First-principles data

## Ta2NbGeSi5 (space group C2)
PET-OMat-S (machine-learned potential) results
frequency of the lowest Γ-point optical mode (negative values denote imaginary frequencies): 108.6 1/cm

## ThSe2Cl2 (space group #12), biaxial ε_∥ = +3%, (001) plane
MACE-MPA-0+D3(BJ) (machine-learned potential) results
frequency of the lowest Γ-point optical mode (negative values denote imaginary frequencies): 48.25 1/cm

## ordered In0.5Al0.5P0.5Sb0.5 (space group #156)
r2SCAN results
frequency of the lowest Γ-point optical mode (negative values denote imaginary frequencies): 52.23 1/cm
direction-averaged lattice contribution to the thermal conductivity at room temperature: 33.29 W/(m·K)
in-plane (⊥ c) lattice thermal conductivity at room temperature: 35.05 W/(m·K)
lattice thermal conductivity κ_L along c at room temperature: 29.79 W/(m·K)
isotropic average of the lattice thermal conductivity tensor at room temperature in the absence of isotopic disorder: 33.55 W/(m·K)

## epsilon-FeSi-type NiSi, uniaxial strain ∥ [001]: +2.4%, transverse dimensions constant
r2SCAN results
frequency of the lowest Γ-point optical mode (negative values denote imaginary frequencies): 102.9 1/cm

## GaAlAsSb (space group R3m), +4.5% shear strain between [11-20] and [0001]
PBEsol results
frequency of the lowest Γ-point optical mode (negative values denote imaginary frequencies): 37.42 1/cm

## delafossite CoPdO2, biaxial ε_∥ = -1.2%, (0001) plane
PET-MAD-S 1.6 (machine-learned potential) results
frequency of the lowest Γ-point optical mode (negative values denote imaginary frequencies): 150.8 1/cm

## Zr3SSe5 (space group #156), 1 GPa
r2SCAN+D3(BJ) results
frequency of the lowest Γ-point optical mode (negative values denote imaginary frequencies): 25.05 1/cm

## thortveitite-type Y2Si2O7, biaxial ε_∥ = +1.5%, (100) plane
PBEsol results
frequency of the lowest Γ-point optical mode (negative values denote imaginary frequencies): 112.7 1/cm
direction-averaged optical dielectric constant: 3.273
direction-averaged n(0): 1.809
experiment: unstrained Y2Si2O7 (phase not stated): refractive index = 1.744 (at 589 nm, greatest principal value)

## Y2Zr2Ag (space group I4/mmm)
SevenNet-0 (machine-learned potential) results
remark: doubtful: it relaxed to a cell whose proportions differ from the given one's by over 8%
frequency of the lowest Γ-point optical mode (negative values denote imaginary frequencies): 53.66 1/cm

## MnCr2 (space group #63), biaxial ε_∥ = +0.8%, (010) plane
r2SCAN results
frequency of the lowest Γ-point optical mode (negative values denote imaginary frequencies): 131.3 1/cm

## Y2PtAu (space group Amm2)
PET-OMAD-S (machine-learned potential) results
frequency of the lowest Γ-point optical mode (negative values denote imaginary frequencies): 72.61 1/cm

## Ir3Si (space group P4/mmm)
HSE06 results
frequency of the lowest Γ-point optical mode (negative values denote imaginary frequencies): 35.86 1/cm

## AlNiGe (space group #216), under uniaxial strain of +0.8% in the [110] direction
HSE06 results
frequency of the lowest Γ-point optical mode (negative values denote imaginary frequencies): 208.0 1/cm

## ilmenite CdSnO3 (space group R-3), +1.5% uniaxial strain along [11-20], other dimensions held
PBEsol results
frequency of the lowest Γ-point optical mode (negative values denote imaginary frequencies): 99.54 1/cm

## RuBiSe (space group P21/c)
PBEsol results
frequency of the lowest Γ-point optical mode (negative values denote imaginary frequencies): 69.50 1/cm

## LuMoO4Cl (space group P-1)
r2SCAN results
frequency of the lowest Γ-point optical mode (negative values denote imaginary frequencies): 62.55 1/cm

## Zn2MnI6 (space group P-31m)
r2SCAN+rVV10 results
frequency of the lowest Γ-point optical mode (negative values denote imaginary frequencies): 46.13 1/cm

## NbNi2In (space group Fm-3m)
HSE06 results
frequency of the lowest Γ-point optical mode (negative values denote imaginary frequencies): 138.6 1/cm

## MgBaOS (space group #186)
SevenNet-l3i5 (machine-learned potential) results
frequency of the lowest Γ-point optical mode (negative values denote imaginary frequencies): 49.06 1/cm

## Y3SeP2 (space group #71)
r2SCAN results
frequency of the lowest Γ-point optical mode (negative values denote imaginary frequencies): 109.9 1/cm

## Ga2AlP2Bi (space group #119)
PET-OMAD-S (machine-learned potential) results
frequency of the lowest Γ-point optical mode (negative values denote imaginary frequencies): 55.20 1/cm

## ordered Cs0.4Li0.6I (space group #12), 4 GPa
PBEsol results
frequency of the lowest Γ-point optical mode (negative values denote imaginary frequencies): 41.89 1/cm
direction-averaged optical dielectric constant: 4.001
direction-averaged n(0): 2.000

## HgMg3S3Te (space group R3m)
SevenNet-l3i5 (machine-learned potential) results
frequency of the lowest Γ-point optical mode (negative values denote imaginary frequencies): 29.62 1/cm

## TlKO2 (space group #194), in the unit cell of KInO2
r2SCAN results
frequency of the lowest Γ-point optical mode (negative values denote imaginary frequencies): 46.91 1/cm
direction-averaged optical dielectric constant: 4.339
direction-averaged n(0): 2.083

## CdSr2O3 (space group #44)
SevenNet-l3i5 (machine-learned potential) results
frequency of the lowest Γ-point optical mode (negative values denote imaginary frequencies): 87.41 1/cm

## Mo5Ta (space group #10), under uniaxial strain of -2% in the [100] direction
PBEsol results
remark: doubtful: it relaxed to a cell whose proportions differ from the given one's by over 8%
frequency of the lowest Γ-point optical mode (negative values denote imaginary frequencies): 157.6 1/cm

## ZrTi2S5Se (space group Cm)
rVV10 results
frequency of the lowest Γ-point optical mode (negative values denote imaginary frequencies): 29.84 1/cm

## MoZn2Al (space group P4/mmm)
HSE06 results
frequency of the lowest Γ-point optical mode (negative values denote imaginary frequencies): 170.3 1/cm

## Sn3Co2Mn (space group #65), (100)-plane biaxial strain: +2%, cell clamped out of plane
PET-OMat-S (machine-learned potential) results
frequency of the lowest Γ-point optical mode (negative values denote imaginary frequencies): 73.61 1/cm

## CuNi4AlP (space group P4/mmm)
SevenNet-0 (machine-learned potential) results
frequency of the lowest Γ-point optical mode (negative values denote imaginary frequencies): 99.39 1/cm

## CuPtZr4 (space group #97)
EAM (force field) results
frequency of the lowest Γ-point optical mode (negative values denote imaginary frequencies): 76.62 1/cm

## SnCuAgTi (space group #216)
optB88-vdW results
frequency of the lowest Γ-point optical mode (negative values denote imaginary frequencies): 118.8 1/cm